When trigonal SiGe (P-3m1) (+2.4% biaxial strain in the (0001) plane) is calculated with PBEsol, the lowest q = 0 optical phonon frequency ν_opt (minus sign if imaginary) is 53.44 1/cm.

When NaYAsBr (R3m) (+1% biaxial strain in the (0001) plane) is calculated with LDA, the lowest q = 0 optical phonon frequency ν_opt (minus sign if imaginary) is 74.03 1/cm and the one-third of the trace of the high-frequency dielectric tensor is 6.802.